DFT results

We ran PET-MAD-S 1.6 (machine-learned potential) on the Lu_Y defect in YB₆ (Pm3̄m) (1 of 8 replaced) and found that its substitution energy E_sub is 0.74 eV.